Calculated properties

TbSF (space group P4/nmm), vacant S site by r2SCAN with HSE06 band edges (remark: further charges may be stable) => zero-phonon line energy E$_{ZPL}$ for capture of a hole by the defect with charge +1 1.97 eV, Franck–Condon shift for hole capture at charge +1 0.82 eV, mean phonon energy ħω for hole capture at q = +1 26 meV, Huang–Rhys factor (lower bound) for hole capture in the +1 charge state 31.4, classical barrier height E$_b$ for nonradiative h⁺ capture at q = +1 0.41 eV, free-to-bound emission peak (radiative hole capture, initial q = +1) 1.15 eV
BaZnF$_4$ (space group Cmc2$_1$), Li at the Zn position by r2SCAN with HSE06 band edges (remark: further charges may be stable) => ZPL position for electron capture by a center of charge 0 5.29 eV, lattice relaxation energy for electron capture by the 0 charge state 1.72 eV, avg. phonon energy (e⁻ capture at q = 0) 60 meV, lower bound on the HR factor for electron capture at charge 0 28.5, classical barrier for electron capture by multiphonon emission at a center of charge 0 1.87 eV, PL band maximum ħω_max for radiative capture of a CBM electron in charge state 0 3.58 eV